Relaxed structures from a DFT study of Mo substituting for Al at the coincidence interface of NiAl(110) with O-terminated α-quartz SiO2(0001)

They can include metastable forms and reference structures, such as a clean host or a free molecule. Learned potentials proposed many of the starting structures, and made any amorphous part.

A periodic cell (Al91MoNi92O96Si40), relaxed in r2SCAN with the first 54 atoms held:
320
Lattice="8.5906 0 0 0 20.2483 0 -0.2055 -1.1179 22.9978" pbc="T T T"
Al 0.323 1.729 0.011
Al 5.979 9.548 0.025
Al 0.394 13.598 -0.001
Ni 4.376 11.595 0.145
Ni 4.623 15.631 0.084
Ni 7.573 15.771 0.084
Al 6.074 5.73 0.183
Ni 1.766 19.882 0.2
Ni 4.412 19.917 0.238
Ni 7.407 20.069 0.189
Ni 7.306 3.6 0.286
Ni 2.131 4.267 0.263
Ni 1.568 7.398 0.301
Ni 7.726 11.599 0.334
Ni 4.506 3.777 0.377
Ni 7.671 7.635 0.387
Ni 3.167 9.546 0.438
Ni 1.755 11.624 0.533
O 2.204 10.683 20.132
Si 1.721 12.199 20.113
Si 6.151 -0.818 20.418
Si 1.805 7.101 20.401
Si 5.924 9.851 20.381
Si 6.051 14.707 20.443
Si 1.688 17.089 20.406
Si 5.831 4.633 20.533
Si 1.35 2.234 20.606
O 5.475 0.411 21.19
O 1.165 8.38 21.202
O 6.087 8.532 21.294
O 2.344 15.921 21.348
O 1.01 3.581 21.419
O 5.422 11.062 21.354
O 6.557 13.489 21.383
O 5.229 15.69 21.448
O 6.41 18.176 21.432
O 2.326 6.003 21.451
Al 2.36 9.73 21.535
O 0.728 17.831 21.503
O 6.87 3.853 21.569
O 1.46 12.817 21.64
O 1.416 0.973 21.668
O 4.889 5.296 21.715
Al -0.101 4.444 22.546
Al 3.287 5 22.596
Al 5.874 12.322 22.563
Al 5.809 16.915 22.613
Al 5.644 0.659 22.918
Al 0.334 8.46 22.94
Al 3.006 16.685 22.894
Al 0.069 16.781 22.876
Al 2.833 0.674 22.972
Al 2.891 12.56 22.989
Ni 1.487 14.754 22.977
Ni 4.699 13.729 1.83
Ni 4.663 17.788 1.836
Ni 7.374 17.811 1.767
Ni 7.428 13.736 1.919
Al 3.176 15.744 1.942
Ni 1.737 17.767 1.905
Ni 7.424 1.649 2.008
Al 0.365 3.654 2.031
Al 0.327 15.734 1.969
Al 6.06 15.757 1.979
Al 0.268 19.818 2.047
Ni 1.721 1.554 2.064
Ni 4.57 1.607 2.079
Ni 4.496 5.67 2.061
Ni 7.559 5.653 2.064
Al 6.009 7.649 2.085
Al 3.2 7.734 2.053
Ni 7.483 9.66 2.057
Al 6.05 11.707 2.07
Ni 1.756 13.706 2.097
Al 3.126 19.811 2.123
Al 6.005 19.86 2.062
Al 3.116 3.588 2.248
Al 6.003 3.658 2.2
Ni 1.773 5.7 2.181
Ni 4.72 9.708 2.195
Al 0.379 7.7 2.268
Ni 1.7 9.722 2.318
Al 0.286 11.713 2.322
Al 3.268 11.686 2.251
Al 0.268 17.765 3.92
Al 3.192 17.767 3.941
Ni 1.754 15.749 3.953
Ni 7.458 15.742 4.007
Ni 4.627 15.763 3.984
Al 6.042 17.784 3.963
Al 0.282 1.589 4.091
Al 3.141 1.573 4.135
Al 6.04 1.591 4.112
Ni 7.498 3.623 4.107
Al 0.328 5.642 4.138
Al 6.029 5.631 4.098
Ni 4.602 7.649 4.075
Ni 7.447 7.641 4.103
Al 0.301 13.744 4.113
Al 3.22 13.744 4.079
Al 6.04 13.74 4.051
Ni 1.688 19.8 4.074
Ni 4.604 19.8 4.065
Ni 7.459 19.809 4.07
Ni 1.688 3.608 4.175
Ni 4.591 3.6 4.163
Al 3.17 5.639 4.168
Ni 1.812 7.678 4.178
Al 0.299 9.694 4.223
Al 3.217 9.692 4.212
Al 6.069 9.684 4.16
Ni 1.78 11.712 4.247
Ni 4.666 11.714 4.214
Ni 7.43 11.729 4.233
Ni 1.726 17.79 5.884
Al 0.361 15.743 6.044
Al 3.143 15.752 6.032
Ni 4.58 17.791 6
Ni 7.49 17.755 5.985
Ni 4.603 1.605 6.139
Ni 4.615 5.591 6.15
Ni 7.484 5.644 6.115
Al 6.018 7.644 6.106
Ni 1.773 13.709 6.149
Al 6.039 15.752 6.052
Al 0.296 19.804 6.113
Al 3.14 19.819 6.079
Al 6.036 19.806 6.083
Ni 1.685 1.582 6.177
Ni 7.487 1.579 6.179
Al 0.305 3.623 6.202
Al 3.127 3.609 6.168
Al 6.068 3.595 6.172
Ni 1.728 5.661 6.182
Al 0.329 7.679 6.152
Al 3.214 7.66 6.193
Ni 1.767 9.707 6.248
Ni 4.642 9.688 6.227
Ni 7.462 9.689 6.176
Al 3.214 11.708 6.228
Ni 4.613 13.741 6.154
Ni 7.477 13.743 6.179
Al 0.306 11.712 6.253
Al 6.055 11.737 6.251
Ni 4.491 15.79 8.029
Ni 7.6 15.756 8.031
Al 0.361 17.77 7.954
Al 3.086 17.793 7.953
Al 6.039 17.757 7.971
Al 6.039 1.522 8.146
Al 3.15 1.578 8.103
Ni 4.532 3.598 8.148
Al 6.104 5.6 8.106
Ni 7.394 7.674 8.061
Ni 4.551 19.781 8.06
Ni 7.473 19.787 8.138
Al 0.296 1.569 8.233
Ni 7.554 3.585 8.248
Al 0.278 5.697 8.193
Al 3.164 5.653 8.164
Ni 4.707 7.643 8.223
Ni 1.777 7.684 8.18
Al 3.217 9.649 8.235
Al 0.269 9.677 8.218
Al 6.097 9.706 8.188
Al 0.385 13.728 8.165
Al 3.223 13.715 8.199
Al 5.964 13.828 8.236
Ni 1.729 19.828 8.22
Ni 1.72 3.634 8.297
Ni 1.808 11.699 8.284
Ni 4.632 11.692 8.274
Ni 7.422 11.79 8.342
Ni 1.791 15.704 8.284
Ni 6.076 15.842 9.845
Ni 4.546 17.753 9.763
Ni 7.489 17.819 9.798
Ni 7.491 13.823 9.941
Ni 4.559 1.555 9.995
Ni 1.71 5.661 10.023
Ni 4.702 5.657 9.966
Ni 1.685 17.804 9.956
Ni 1.842 1.569 10.058
Ni 7.386 1.615 10.125
Al 5.968 3.549 10.073
Ni 7.483 5.425 10.129
Ni 0.183 7.614 10.072
Ni 4.758 9.608 10.06
Ni 1.682 9.67 10.061
Ni 1.825 13.657 10.116
Ni 7.448 9.692 10.177
Ni 5.928 19.712 10.175
Al 0.14 -0.394 10.345
Mo 6.222 7.604 10.252
Al 0.331 11.793 10.335
Al 0.257 15.852 10.32
Al 3.214 7.652 10.405
Al 3.267 11.571 10.366
Al 3.298 15.814 10.351
Al 3.297 19.732 10.45
Al 3.241 3.653 10.482
Al 6.036 11.776 10.559
Al 0.426 3.517 10.661
O 4.567 12.348 11.633
O 3.155 14.54 11.649
O 7.667 11.334 11.701
Al 6.003 17.507 11.658
O 0.2 15.338 12.028
Al 5.537 0.887 12.091
Al 0.897 8.027 12.197
Al 1.362 18.356 12.181
O 0.316 -0.437 12.319
O 3.613 4.143 12.262
O 0.625 4.179 12.345
Al 5.228 5.38 12.295
O 7.045 5.614 12.283
O 2.73 7.934 12.264
O 2.915 19.2 12.536
O 7.104 1.435 12.66
Si 3.94 13.513 12.652
O 4.616 17.167 12.697
O 7.235 17.379 12.887
O 4.98 6.875 13.124
O 0.494 9.446 13.094
O 4.451 1.727 13.158
Si 8.323 5.202 13.178
Si 8.159 10.736 13.182
Si 8.208 16.181 13.238
Si 8.277 0.643 13.388
Si 4.026 18.429 13.44
Si 3.993 3.179 13.519
Si 3.8 7.842 13.512
O 5.123 14.28 13.477
O 0.601 6.619 13.691
O 2.95 12.72 13.7
O 0.99 17.234 13.684
O 5.237 19.517 13.732
O 0.795 1.68 13.934
O 5.27 4.202 13.945
O 0.39 11.968 13.854
O 4.395 9.276 13.978
O 6.802 10.382 13.964
O 7.557 15.187 14.348
O 7.765 4.615 14.598
O 7.656 -0.178 14.662
O 2.916 3.091 14.712
O 2.976 7.178 14.738
Si 1.762 12.184 14.696
Si 6.081 14.596 14.762
O 3.294 17.938 14.805
Si 5.696 9.655 14.868
Si 6.157 -0.589 15.098
Si 1.818 17.388 15.138
Si 1.721 2.096 15.183
Si 6.295 4.411 15.229
Si 1.448 6.942 15.15
O 2.043 10.775 15.466
O 6.244 13.196 15.544
O 6.276 8.312 15.578
O 1.726 15.914 15.699
O 2.221 0.702 15.825
O 0.947 8.314 15.841
O 1.525 13.303 15.837
O 5.435 15.692 15.773
O 6.126 18.256 15.856
O 5.466 0.56 15.985
O 5.817 5.711 16.037
O 5.286 10.726 15.995
O 6.207 3.089 16.115
O 1.399 5.653 16.102
O 1.148 18.486 16.094
O 0.961 2.979 16.31
Si 1.546 9.67 16.556
Si 5.727 12.131 16.647
Si 6.048 7.174 16.701
Si 1.578 14.654 16.698
Si 5.75 16.956 16.74
Si 1.709 -0.431 16.858
Si 5.671 1.82 16.962
Si 1.233 4.37 17.088
O 2.829 9.266 17.444
O 4.395 12.65 17.388
O 0.36 10.259 17.486
O 0.205 14.779 17.541
O 4.252 2.201 17.634
O 7.384 7.069 17.618
O 4.758 7.506 17.598
O 2.884 14.739 17.638
O 4.404 17.213 17.608
O 0.463 0.127 17.694
O 6.926 11.933 17.69
O 7.054 16.72 17.669
O 2.983 -0.81 17.755
O -0.119 4.645 17.944
O 2.574 4.221 18.016
O 6.76 1.443 18.069
Si 3.861 8.55 18.449
Si 3.846 13.73 18.445
Si 8.052 11.137 18.513
Si 8.144 15.893 18.525
Si 3.872 18.389 18.598
Si 3.599 3.176 18.744
Si 7.949 5.993 18.683
Si 8.039 0.764 18.762
O 0.805 16.753 19.087
O 4.816 9.608 19.201
O 0.372 12.28 19.232
O 5.113 14.413 19.158
O 5.21 19.066 19.155
O 0.65 6.572 19.427
O 0.181 1.962 19.545
O 4.845 3.889 19.504
O 3.05 7.69 19.559
O 7.331 10.211 19.627
O 2.93 13.097 19.586
O 6.741 5.652 19.695
O 7.589 -0.396 19.781
O 2.766 2.325 19.832
O 7.418 15.317 19.834
O 2.962 17.907 19.835

A periodic cell (Al91MoNi92O96Si40), relaxed in r2SCAN with the first 54 atoms held:
320
Lattice="8.5906 0 0 0 20.2483 0 -0.2055 -1.1179 22.9978" pbc="T T T"
Al 0.323 1.729 0.011
Al 5.979 9.548 0.025
Al 0.394 13.598 -0.001
Ni 4.376 11.595 0.145
Ni 4.623 15.631 0.084
Ni 7.573 15.771 0.084
Al 6.074 5.73 0.183
Ni 1.766 19.882 0.2
Ni 4.412 19.917 0.238
Ni 7.407 20.069 0.189
Ni 7.306 3.6 0.286
Ni 2.131 4.267 0.263
Ni 1.568 7.398 0.301
Ni 7.726 11.599 0.334
Ni 4.506 3.777 0.377
Ni 7.671 7.635 0.387
Ni 3.167 9.546 0.438
Ni 1.755 11.624 0.533
O 2.204 10.683 20.132
Si 1.721 12.199 20.113
Si 6.151 -0.818 20.418
Si 1.805 7.101 20.401
Si 5.924 9.851 20.381
Si 6.051 14.707 20.443
Si 1.688 17.089 20.406
Si 5.831 4.633 20.533
Si 1.35 2.234 20.606
O 5.475 0.411 21.19
O 1.165 8.38 21.202
O 6.087 8.532 21.294
O 2.344 15.921 21.348
O 1.01 3.581 21.419
O 5.422 11.062 21.354
O 6.557 13.489 21.383
O 5.229 15.69 21.448
O 6.41 18.176 21.432
O 2.326 6.003 21.451
Al 2.36 9.73 21.535
O 0.728 17.831 21.503
O 6.87 3.853 21.569
O 1.46 12.817 21.64
O 1.416 0.973 21.668
O 4.889 5.296 21.715
Al -0.101 4.444 22.546
Al 3.287 5 22.596
Al 5.874 12.322 22.563
Al 5.809 16.915 22.613
Al 5.644 0.659 22.918
Al 0.334 8.46 22.94
Al 3.006 16.685 22.894
Al 0.069 16.781 22.876
Al 2.833 0.674 22.972
Al 2.891 12.56 22.989
Ni 1.487 14.754 22.977
Ni 4.699 13.731 1.822
Ni 4.661 17.792 1.838
Ni 7.375 17.812 1.772
Ni 7.426 13.735 1.917
Al 3.176 15.744 1.942
Ni 1.737 17.768 1.903
Ni 7.423 1.648 2.006
Al 0.361 3.652 2.039
Al 0.327 15.734 1.968
Al 6.058 15.759 1.978
Al 0.269 19.82 2.046
Ni 1.721 1.558 2.067
Ni 4.567 1.608 2.079
Ni 7.554 5.649 2.064
Ni 4.498 5.671 2.066
Al 6.01 7.647 2.082
Al 3.199 7.732 2.052
Ni 7.481 9.663 2.053
Al 6.046 11.709 2.066
Ni 1.757 13.706 2.096
Al 3.124 19.814 2.123
Al 6.004 19.862 2.061
Al 6.003 3.657 2.205
Ni 1.767 5.699 2.182
Ni 4.725 9.706 2.186
Al 3.269 11.686 2.247
Al 3.116 3.592 2.257
Al 0.369 7.695 2.264
Ni 1.687 9.717 2.307
Al 0.284 11.717 2.316
Al 0.271 17.766 3.918
Al 3.186 17.768 3.939
Al 6.032 13.745 4.044
Ni 1.752 15.743 3.953
Ni 7.458 15.75 4.002
Ni 4.622 15.769 3.984
Al 6.041 17.784 3.963
Al 0.282 1.588 4.095
Al 3.142 1.578 4.14
Al 6.036 1.588 4.109
Ni 7.49 3.608 4.128
Al 0.307 5.636 4.137
Al 6.04 5.63 4.106
Ni 4.612 7.648 4.072
Ni 7.441 7.645 4.106
Al 0.298 13.746 4.109
Al 3.22 13.742 4.077
Ni 1.688 19.805 4.074
Ni 4.602 19.798 4.062
Ni 7.46 19.806 4.067
Ni 1.679 3.609 4.193
Ni 4.598 3.604 4.179
Al 3.166 5.635 4.166
Ni 1.793 7.675 4.16
Al 0.286 9.696 4.21
Al 3.213 9.69 4.188
Al 6.069 9.684 4.155
Ni 1.776 11.711 4.234
Ni 4.664 11.708 4.212
Ni 7.423 11.74 4.216
Ni 1.725 17.788 5.883
Al 0.359 15.742 6.042
Al 3.14 15.75 6.033
Al 6.036 15.754 6.046
Ni 4.572 17.789 5.996
Ni 7.495 17.756 5.985
Ni 4.614 1.589 6.137
Ni 4.637 5.597 6.14
Al 6.038 7.647 6.131
Al 3.197 7.656 6.127
Ni 1.77 13.709 6.15
Al 0.299 19.804 6.113
Al 3.137 19.817 6.078
Al 6.036 19.799 6.08
Ni 1.686 1.583 6.184
Ni 7.474 1.564 6.168
Al 0.294 3.616 6.24
Al 3.135 3.603 6.181
Al 6.069 3.591 6.203
Ni 7.489 5.637 6.156
Ni 1.686 5.654 6.152
Al 0.306 7.673 6.157
Ni 1.748 9.705 6.204
Ni 4.634 9.677 6.202
Ni 7.466 9.69 6.173
Al 0.299 11.718 6.237
Al 3.208 11.712 6.212
Al 6.053 11.734 6.237
Ni 4.614 13.739 6.155
Ni 7.466 13.745 6.17
Ni 4.491 15.785 8.026
Ni 7.592 15.758 8.024
Al 0.362 17.77 7.958
Al 3.086 17.792 7.955
Al 6.033 17.756 7.959
Ni 4.553 19.779 8.046
Al 3.156 1.583 8.105
Al 3.138 5.63 8.058
Al 6.079 5.622 8.127
Ni 1.803 7.683 8.102
Ni 4.588 7.655 8.121
Ni 7.444 7.677 8.137
Ni 7.472 19.781 8.13
Al 6.049 1.529 8.174
Al 0.284 1.58 8.229
Ni 4.562 3.606 8.199
Al 0.294 9.689 8.19
Al 3.192 9.684 8.175
Al 6.07 9.694 8.159
Al 0.366 13.725 8.153
Al 3.218 13.722 8.198
Al 5.968 13.827 8.233
Ni 1.732 19.835 8.223
Ni 1.727 3.624 8.325
Ni 7.53 3.621 8.326
Al 0.276 5.689 8.263
Ni 1.796 11.722 8.259
Ni 4.635 11.708 8.256
Ni 7.402 11.767 8.345
Ni 1.784 15.702 8.286
Ni 6.078 15.821 9.847
Ni 4.556 17.732 9.761
Ni 7.467 17.809 9.789
Ni 4.555 5.774 9.93
Ni 7.497 13.802 9.943
Ni 4.543 1.535 9.994
Ni 1.847 5.671 9.99
Ni 0.372 7.64 10.049
Ni 1.723 9.724 10.047
Ni 4.669 9.686 10.003
Ni 1.691 17.79 9.954
Ni 1.826 1.571 10.06
Ni 7.437 1.575 10.14
Ni 7.464 9.612 10.085
Ni 1.792 13.655 10.105
Al 6.015 3.504 10.208
Ni 7.322 5.622 10.222
Al 6.046 7.719 10.189
Ni 5.92 19.704 10.168
Al 0.159 -0.432 10.33
Al 3.26 11.637 10.348
Al 0.306 11.755 10.328
Al 0.244 15.85 10.319
Al 3.148 7.74 10.43
Al 3.296 15.799 10.352
Al 3.3 19.713 10.434
Al 3.266 3.646 10.49
Al 0.391 3.611 10.588
Al 6.051 11.741 10.571
O 4.583 12.357 11.627
O 7.646 11.3 11.713
O 3.167 14.543 11.665
Al 6.01 17.487 11.663
Mo 5.371 5.402 11.984
O 0.206 15.336 12.027
Al 5.508 0.832 12.105
O 7.246 5.931 12.248
Al 1.016 8.102 12.191
Al 1.378 18.344 12.178
O 0.334 -0.449 12.307
O 3.595 4.135 12.258
O 0.6 4.224 12.291
O 2.835 7.934 12.324
O 2.925 19.191 12.532
O 7.095 1.391 12.609
Si 3.971 13.522 12.658
O 4.626 17.162 12.709
O 7.241 17.368 12.895
O 4.385 1.694 13.101
O 0.528 9.463 13.116
Si 8.411 5.281 13.187
Si 8.201 10.759 13.19
Si 8.222 16.176 13.243
Si 8.276 0.632 13.363
O 4.898 6.631 13.406
Si 4.033 18.427 13.441
Si 4.013 3.164 13.509
O 5.164 14.291 13.466
Si 3.858 7.813 13.601
O 0.714 6.644 13.718
O 3.008 12.729 13.729
O 1.003 17.231 13.684
O 5.242 19.526 13.722
O 0.455 12.006 13.801
O 0.764 1.693 13.917
O 4.563 9.239 13.903
O 5.292 4.056 14.033
O 6.901 10.432 14.066
O 7.585 15.183 14.362
O 7.663 -0.188 14.641
O 7.755 4.688 14.551
O 2.894 3.087 14.669
Si 1.796 12.196 14.695
Si 6.101 14.603 14.767
O 3.301 17.947 14.809
O 2.975 7.381 14.88
Si 5.772 9.659 14.895
Si 6.162 -0.565 15.092
Si 1.826 17.391 15.14
Si 1.706 2.106 15.159
Si 6.316 4.404 15.246
Si 1.46 7.002 15.21
O 2.042 10.775 15.461
O 6.319 8.311 15.61
O 6.24 13.202 15.553
O 1.74 15.917 15.7
O 2.196 0.71 15.813
O 1.536 13.305 15.841
O 5.453 15.712 15.763
O 5.493 0.626 15.939
O 0.874 8.34 15.901
O 6.108 18.294 15.873
O 5.28 10.721 16.001
O 1.426 5.682 16.121
O 5.836 5.7 16.068
O 1.151 18.487 16.094
O 6.351 3.122 16.209
O 0.962 3.005 16.287
Si 1.532 9.692 16.572
Si 5.715 12.134 16.65
Si 6.057 7.166 16.719
Si 1.58 14.659 16.699
Si 5.753 16.973 16.739
Si 1.71 -0.425 16.853
Si 5.713 1.847 16.968
Si 1.244 4.383 17.085
O 4.377 12.655 17.377
O 2.814 9.277 17.456
O 0.361 10.314 17.494
O 0.2 14.787 17.532
O 4.276 2.231 17.61
O 7.385 7.077 17.646
O 4.755 7.514 17.596
O 4.404 17.212 17.61
O 2.995 -0.802 17.739
O 0.472 0.121 17.707
O 6.901 11.949 17.712
O 2.878 14.748 17.651
O 7.059 16.737 17.666
O -0.107 4.65 17.942
O 2.58 4.223 18.015
O 6.74 1.385 18.099
Si 3.857 8.556 18.448
Si 3.842 13.732 18.446
Si 8.04 11.162 18.527
Si 8.142 15.899 18.52
Si 3.872 18.394 18.594
Si 3.605 3.175 18.736
Si 7.954 5.989 18.689
Si 8.044 0.747 18.778
O 0.805 16.75 19.088
O 4.816 9.611 19.202
O 5.113 14.408 19.158
O 5.212 19.066 19.155
O 0.361 12.3 19.251
O 0.652 6.565 19.435
O 4.843 3.884 19.512
O 0.174 1.958 19.553
O 3.05 7.693 19.561
O 7.332 10.218 19.633
O 2.932 13.093 19.588
O 6.745 5.646 19.7
O 7.603 -0.413 19.801
O 2.762 2.319 19.816
O 7.413 15.32 19.827
O 2.956 17.915 19.829

A periodic cell (Al91MoNi92O96Si40), relaxed in r2SCAN with the first 54 atoms held:
320
Lattice="8.5906 0 0 0 20.2483 0 -0.2055 -1.1179 22.9978" pbc="T T T"
Al 0.323 1.729 0.011
Al 5.979 9.548 0.025
Al 0.394 13.598 -0.001
Ni 4.376 11.595 0.145
Ni 4.623 15.631 0.084
Ni 7.573 15.771 0.084
Al 6.074 5.73 0.183
Ni 1.766 19.882 0.2
Ni 4.412 19.917 0.238
Ni 7.407 20.069 0.189
Ni 7.306 3.6 0.286
Ni 2.131 4.267 0.263
Ni 1.568 7.398 0.301
Ni 7.726 11.599 0.334
Ni 4.506 3.777 0.377
Ni 7.671 7.635 0.387
Ni 3.167 9.546 0.438
Ni 1.755 11.624 0.533
O 2.204 10.683 20.132
Si 1.721 12.199 20.113
Si 6.151 -0.818 20.418
Si 1.805 7.101 20.401
Si 5.924 9.851 20.381
Si 6.051 14.707 20.443
Si 1.688 17.089 20.406
Si 5.831 4.633 20.533
Si 1.35 2.234 20.606
O 5.475 0.411 21.19
O 1.165 8.38 21.202
O 6.087 8.532 21.294
O 2.344 15.921 21.348
O 1.01 3.581 21.419
O 5.422 11.062 21.354
O 6.557 13.489 21.383
O 5.229 15.69 21.448
O 6.41 18.176 21.432
O 2.326 6.003 21.451
Al 2.36 9.73 21.535
O 0.728 17.831 21.503
O 6.87 3.853 21.569
O 1.46 12.817 21.64
O 1.416 0.973 21.668
O 4.889 5.296 21.715
Al -0.101 4.444 22.546
Al 3.287 5 22.596
Al 5.874 12.322 22.563
Al 5.809 16.915 22.613
Al 5.644 0.659 22.918
Al 0.334 8.46 22.94
Al 3.006 16.685 22.894
Al 0.069 16.781 22.876
Al 2.833 0.674 22.972
Al 2.891 12.56 22.989
Ni 1.487 14.754 22.977
Ni 4.698 13.732 1.826
Ni 4.662 17.79 1.837
Ni 7.373 17.812 1.771
Ni 7.426 13.736 1.92
Al 3.174 15.745 1.942
Ni 1.737 17.77 1.905
Ni 7.421 1.65 2.001
Al 0.363 3.655 2.028
Al 0.327 15.736 1.969
Al 6.058 15.759 1.978
Al 0.267 19.82 2.044
Ni 1.722 1.556 2.057
Ni 4.567 1.607 2.07
Ni 4.497 5.673 2.066
Ni 7.557 5.652 2.062
Al 6.009 7.649 2.084
Al 3.199 7.736 2.055
Ni 7.479 9.663 2.06
Al 6.046 11.71 2.067
Ni 1.757 13.707 2.099
Al 3.125 19.811 2.122
Al 6.003 19.862 2.061
Al 3.116 3.593 2.246
Al 6.001 3.661 2.199
Ni 1.766 5.703 2.178
Ni 4.722 9.708 2.192
Al 0.371 7.7 2.266
Ni 1.691 9.721 2.313
Al 0.284 11.718 2.319
Al 3.268 11.688 2.251
Al 0.268 17.768 3.919
Al 3.189 17.768 3.94
Al 6.033 13.747 4.048
Ni 1.752 15.748 3.957
Ni 4.621 15.765 3.98
Ni 7.455 15.754 4.007
Al 6.035 17.786 3.965
Al 0.28 1.59 4.075
Al 3.14 1.578 4.123
Al 6.034 1.592 4.098
Ni 7.495 3.617 4.101
Al 0.317 5.645 4.137
Al 6.035 5.636 4.103
Ni 7.442 7.645 4.11
Ni 4.609 7.652 4.08
Al 0.296 13.749 4.112
Al 3.218 13.744 4.081
Ni 1.686 19.805 4.072
Ni 4.6 19.8 4.063
Ni 7.458 19.808 4.067
Ni 1.682 3.615 4.165
Ni 4.588 3.612 4.163
Al 3.162 5.645 4.161
Ni 1.797 7.683 4.167
Al 0.287 9.7 4.219
Al 3.216 9.696 4.201
Al 6.067 9.687 4.163
Ni 1.775 11.714 4.242
Ni 4.665 11.714 4.217
Ni 7.422 11.742 4.219
Ni 1.723 17.789 5.879
Al 0.356 15.749 6.045
Al 3.138 15.756 6.036
Ni 4.568 17.795 6.004
Ni 7.488 17.762 5.986
Ni 1.68 1.578 6.146
Ni 4.599 1.602 6.117
Ni 7.484 1.576 6.147
Ni 4.611 5.617 6.143
Ni 7.491 5.65 6.136
Al 6.033 7.653 6.133
Al 6.033 15.761 6.052
Al 0.298 19.808 6.112
Al 3.133 19.82 6.079
Al 6.03 19.807 6.077
Al 0.3 3.626 6.197
Al 3.125 3.615 6.155
Al 6.059 3.606 6.158
Ni 1.71 5.67 6.173
Al 0.311 7.68 6.16
Al 3.198 7.667 6.153
Ni 1.75 9.714 6.218
Ni 4.638 9.686 6.224
Ni 7.46 9.695 6.183
Al 0.296 11.723 6.245
Al 3.209 11.717 6.221
Al 6.053 11.742 6.247
Ni 1.766 13.714 6.151
Ni 4.614 13.748 6.156
Ni 7.465 13.753 6.173
Ni 4.484 15.8 8.032
Ni 7.594 15.771 8.031
Al 0.36 17.787 7.953
Al 3.077 17.804 7.96
Al 6.031 17.77 7.972
Al 6.026 1.54 8.114
Al 3.148 1.593 8.082
Ni 4.542 3.609 8.145
Al 3.161 5.637 8.133
Al 6.08 5.627 8.102
Ni 1.792 7.676 8.127
Ni 7.444 7.668 8.128
Ni 4.544 19.797 8.066
Ni 7.469 19.805 8.122
Ni 1.726 -0.396 8.239
Al 0.29 1.604 8.217
Ni 7.521 3.612 8.233
Al 0.282 5.663 8.237
Ni 4.607 7.657 8.157
Al 0.292 9.69 8.195
Al 3.189 9.682 8.197
Al 6.077 9.7 8.182
Al 0.365 13.734 8.16
Al 3.217 13.729 8.199
Al 5.963 13.839 8.241
Ni 1.717 3.626 8.286
Ni 1.796 11.729 8.266
Ni 4.634 11.706 8.267
Ni 1.78 15.713 8.291
Ni 7.4 11.777 8.354
Ni 6.074 15.857 9.844
Ni 4.543 17.776 9.768
Ni 7.484 17.84 9.795
Ni 7.495 13.821 9.947
Ni 1.842 1.641 10.048
Ni 4.562 1.589 9.979
Ni 1.784 5.619 10.032
Ni 4.669 5.707 9.964
Ni 4.675 9.644 10.025
Ni 1.675 17.823 9.959
Ni 7.351 1.648 10.079
Al 5.982 3.606 10.072
Ni 0.334 7.612 10.063
Ni 7.477 9.595 10.098
Ni 1.705 9.711 10.054
Ni 1.799 13.659 10.112
Ni 7.384 5.591 10.153
Al 6.087 7.673 10.228
Ni 5.936 19.743 10.173
Al 3.256 11.617 10.35
Al 0.304 11.761 10.33
Al 0.244 15.871 10.32
Al 0.114 -0.369 10.35
Al 3.126 7.679 10.423
Al 3.292 15.825 10.354
Al 3.286 -0.483 10.463
Mo 0.384 3.579 10.518
Al 3.249 3.678 10.513
Al 6.044 11.724 10.571
O 4.572 12.353 11.624
O 3.161 14.547 11.649
O 7.63 11.326 11.709
Al 6.01 17.527 11.659
O 0.194 15.348 12.025
Al 5.591 0.936 12.064
Al 0.94 8.066 12.204
Al 1.358 18.38 12.182
O 0.309 -0.412 12.318
O 3.671 4.162 12.279
Al 5.276 5.399 12.295
O 7.075 5.627 12.349
O 2.763 7.972 12.3
O 0.636 4.191 12.387
O 2.915 19.222 12.534
Si 3.952 13.52 12.648
O 7.11 1.472 12.744
O 4.606 17.186 12.674
O 7.228 17.383 12.898
O 4.45 1.723 13.114
O 0.468 9.452 13.106
Si 8.341 5.227 13.238
O 4.97 6.845 13.17
Si 8.152 10.755 13.188
Si 8.208 16.189 13.241
Si 8.289 0.652 13.419
Si 4.028 18.446 13.434
Si 4.036 3.177 13.524
Si 3.826 7.849 13.546
O 5.138 14.287 13.469
O 0.635 6.63 13.717
O 2.967 12.729 13.703
O 0.988 17.247 13.682
O 5.248 19.513 13.741
O 0.411 11.986 13.826
O 0.823 1.676 13.954
O 5.322 4.17 13.967
O 4.435 9.287 13.979
O 6.818 10.425 14.013
O 7.566 15.19 14.352
O 7.678 -0.198 14.68
O 2.956 3.082 14.716
O 7.805 4.625 14.656
Si 1.771 12.194 14.688
O 2.99 7.23 14.787
Si 6.089 14.599 14.763
O 3.296 17.943 14.794
Si 5.715 9.668 14.894
Si 6.168 -0.587 15.102
Si 1.822 17.393 15.134
Si 1.756 2.097 15.195
Si 1.464 6.965 15.18
Si 6.321 4.41 15.259
O 2.041 10.782 15.459
O 6.243 13.196 15.541
O 6.293 8.319 15.591
O 1.733 15.915 15.689
O 2.242 0.701 15.843
O 1.528 13.308 15.833
O 5.441 15.695 15.773
O 0.934 8.329 15.862
O 6.124 18.265 15.873
O 5.481 0.578 15.973
O 5.821 5.716 16.046
O 5.286 10.724 16.027
O 1.425 5.672 16.128
O 1.159 18.485 16.099
O 6.239 3.101 16.166
O 0.997 2.989 16.315
Si 1.542 9.688 16.561
Si 6.052 7.179 16.708
Si 5.724 12.142 16.655
Si 1.577 14.66 16.693
Si 5.75 16.958 16.744
Si 1.715 -0.432 16.866
Si 5.678 1.82 16.974
Si 1.249 4.38 17.099
O 4.387 12.668 17.38
O 2.823 9.283 17.451
O 0.355 10.288 17.482
O 0.201 14.787 17.532
O 4.251 2.2 17.635
O 7.385 7.073 17.627
O 4.756 7.517 17.596
O 2.874 14.749 17.646
O 4.401 17.208 17.611
O 0.465 0.125 17.696
O 6.916 11.959 17.709
O 7.05 16.723 17.678
O 2.985 -0.811 17.768
O -0.112 4.646 17.944
O 2.583 4.23 18.035
O 6.749 1.42 18.09
Si 3.858 8.558 18.448
Si 3.84 13.74 18.446
Si 8.045 11.152 18.518
Si 8.143 15.894 18.525
Si 3.875 18.385 18.603
Si 3.603 3.172 18.749
Si 7.951 5.991 18.685
Si 8.042 0.757 18.77
O 0.806 16.752 19.088
O 4.814 9.612 19.205
O 0.368 12.289 19.24
O 5.11 14.418 19.159
O 5.215 19.061 19.154
O 0.649 6.569 19.432
O 0.182 1.961 19.545
O 4.851 3.879 19.509
O 3.047 7.692 19.556
O 7.33 10.214 19.625
O 2.931 13.096 19.586
O 6.741 5.65 19.695
O 7.597 -0.402 19.792
O 2.768 2.32 19.835
O 7.42 15.312 19.834
O 2.966 17.905 19.841
